Calculated properties

RPBE predicts that CoNiSi4 (space group P4/mmm) has a density of states N(E) averaged over approximately EF ± 0.4 eV of 0.190 states/eV per atom.

vdW-DF predicts that a vanadium atom occupying a Mo lattice site in HfMoSe3Te (space group P3m1) (1 in 4) has a density of states N(E) averaged over approximately EF ± 0.4 eV of 0.536 states/eV per atom.

DFT-PBEsol gives ordered Ta0.5Nb0.5WO4 (space group Cmm2) a density of states N(E) averaged over approximately EF ± 0.4 eV of 0.377 states/eV per atom, a Hill-averaged shear modulus GH of 120.5 GPa, an aggregate Young's modulus Y (VRH) of 315.4 GPa, a νH of 0.309, a longitudinal wave velocity of the polycrystalline aggregate of 6.832 km/s and a polycrystalline transverse sound velocity of 3.592 km/s.

rVV10 predicts that Sb substituting for Ge in Ca2SnGe2 (space group P4/mbm) (25% Sb) has a density of states N(E) averaged over approximately EF ± 0.4 eV of 0.385 states/eV per atom.

r2SCAN+D3(BJ) gives Bi3As5 (space group R3m) a density of states N(E) averaged over approximately EF ± 0.4 eV of 0.150 states/eV per atom and an alloy formation energy referenced to the R-3m phases of bismuth and arsenic of -7.767 meV per atom.

PBE+D3(BJ) predicts that Sb substituting for Se in HfSeTe (space group P3m1) (1 in 9) has a density of states N(E) averaged over approximately EF ± 0.4 eV of 0.267 states/eV per atom.

MS2 gives Li substituting for Hg in HgGeN2 (space group P3m1) (25% Li) a density of states N(E) averaged over approximately EF ± 0.4 eV of 0.235 states/eV per atom.

AM05 predicts that Y substituting for Ba in Ba3N (space group P63/mcm) (1 in 18) has a density of states N(E) averaged over approximately EF ± 0.4 eV of 0.929 states/eV per atom.

PBE+D3(BJ) gives a Bi atom occupying a Ti lattice site in TiMoS2Se2 (space group P3m1) (1 in 4) a density of states N(E) averaged over approximately EF ± 0.4 eV of 0.320 states/eV per atom.

optB88-vdW gives antiperovskite Sc3InN a density of states N(E) averaged over approximately EF ± 0.4 eV of 0.460 states/eV per atom.

DFT-r2SCAN gives CsCl-type SiRu (space group Pm-3m) a density of states N(E) averaged over approximately EF ± 0.4 eV of 0.129 states/eV per atom.

SCAN predicts that the neutral Ni vacancy in PdNi (space group P-6m2) (36-atom cell) has a density of states N(E) averaged over approximately EF ± 0.4 eV of 0.800 states/eV per atom, a spin polarization near the Fermi level of -60.23 %, a total magnetic moment per cell of 21.69 μ_B and a maximum local spin moment of 1.172 μ_B.

GFN1-xTB (tight binding) predicts that the neutral C vacancy in Ge7C (space group P3m1) (32-atom cell) has a density of states N(E) averaged over approximately EF ± 0.4 eV of 0.282 states/eV per atom.

DFT (LDA) gives VCo4Ni3Si4 (space group Pm) a density of states N(E) averaged over approximately EF ± 0.4 eV of 0.818 states/eV per atom.

PBE+D3(BJ) predicts that a sheet of CuSn3O4 has a density of states N(E) averaged over approximately EF ± 0.4 eV of 0.226 states/eV per atom.

DFT-PBEsol gives a neutral Ti interstitial in TiNbAlC (space group P-3m1) (32-atom cell) a density of states N(E) averaged over approximately EF ± 0.4 eV of 0.451 states/eV per atom.

DFT (LDA) gives Mo2Pt3Au3 (space group P4mm) a density of states N(E) averaged over approximately EF ± 0.4 eV of 1.555 states/eV per atom.

DFT-PBE gives neutral interstitial C in AlB2-type YB2 (under -1% of biaxial strain in the (0001) plane, 36-atom cell) a density of states N(E) averaged over approximately EF ± 0.4 eV of 0.312 states/eV per atom.

DFT-PBE predicts that neutral interstitial N in fcc Ni (27-atom cell) has a density of states N(E) averaged over approximately EF ± 0.4 eV of 1.499 states/eV per atom, a spin polarization near the Fermi level of -61.11 % and a maximum local spin moment of 0.672 μ_B.

DFT-PBEsol gives N substituting for C (3-fold site) in SnSi2CGe2 (space group P1) (1 in 6) a density of states N(E) averaged over approximately EF ± 0.4 eV of 0.175 states/eV per atom.

revPBE gives a Ta atom occupying a Nb lattice site in NbWS2Te2 (space group P3m1) (25% Ta) (remark: doubtful: the cells may differ in a second way, such as a distortion that only some of them made, so their differences needn't come from the stated change) a density of states N(E) averaged over approximately EF ± 0.4 eV of 0.417 states/eV per atom.

DFT-PBEsol gives the neutral Zr vacancy in ZrTiNO (space group R3m) (28-atom cell) a density of states N(E) averaged over approximately EF ± 0.4 eV of 0.383 states/eV per atom.

DFT (LDA) gives ordered HfS0.5SeTe0.5 (space group P3m1) a density of states N(E) averaged over approximately EF ± 0.4 eV of 0.489 states/eV per atom.

AM05 predicts that a Ga atom occupying a Si lattice site (site 2 of 4) in ordered Si1.5Ge0.5C (space group Pmm2) (1 in 12) has a density of states N(E) averaged over approximately EF ± 0.4 eV of 0.110 states/eV per atom.

DFT-PBEsol gives a Zr atom occupying a Ti lattice site (site 2 of 2) in Ti5CoIn2N2 (space group I4/mmm) (5% Zr) (remark: not the ground state) a density of states N(E) averaged over approximately EF ± 0.4 eV of 0.973 states/eV per atom, a spin polarization near the Fermi level of -7.44 %, a total magnetic moment per cell of 3.85 μ_B and a maximum local spin moment of 0.520 μ_B.

RPBE predicts that ordered Hf0.5Ti0.5Nb2MnP2 (space group Pm) has a density of states N(E) averaged over approximately EF ± 0.4 eV of 0.583 states/eV per atom, a spin polarization near the Fermi level of 1.16 % and a maximum local spin moment of 1.909 μ_B.

PBE+D3(BJ) predicts that an In atom occupying a Mo lattice site (site 4 of 4) in ordered MoSe0.75Te1.25 (space group Pm) (12.5% In) has a density of states N(E) averaged over approximately EF ± 0.4 eV of 0.403 states/eV per atom.

DFT-PBEsol gives Ag substituting for Cu (site 1 of 4) in LiCu3In2 (space group P-3m1) (5.56% Ag) a density of states N(E) averaged over approximately EF ± 0.4 eV of 0.388 states/eV per atom.

PBE+D3(BJ) predicts that Ta2Mo2S5Se3 (space group Pm) (remark: doubtful) has a density of states N(E) averaged over approximately EF ± 0.4 eV of 0.457 states/eV per atom.

DFT-r2SCAN gives a Sc atom occupying a Zr lattice site in HfZrTiN3 (space group P3m1) (25% Sc) a density of states N(E) averaged over approximately EF ± 0.4 eV of 0.331 states/eV per atom.

DFT-r2SCAN predicts that the neutral Nb vacancy in Nb2CSn MAX phase (32-atom cell) has a density of states N(E) averaged over approximately EF ± 0.4 eV of 0.489 states/eV per atom.

optB88-vdW predicts that ordered Ta0.5Nb0.5W2.5Mo0.5 (space group R3m) has a density of states N(E) averaged over approximately EF ± 0.4 eV of 0.456 states/eV per atom.